First-principles data

[r2SCAN] low-density a-InGaZnO4 (ρ = 5.53 g/cm³), O atom (bonded to 2 Ga and 1 Zn; 3.85 Å from the defect) at an O vacancy holding one H (charge +1; as H on metal; the missing O was bonded to 1 In, 1 Ga and 1 Zn; nearest metals Zn at 1.9 Å, In at 2.1 Å, Ga at 2.7 Å, Zn at 3.4 Å and Zn at 3.4 Å) (remark: such values missed their lab check; a learned potential made the glass; includes a lasting rearrangement of the glass): NQCC C_Q for ¹⁷O = 5.23 MHz, electric-field-gradient (EFG) asymmetry η = 0.53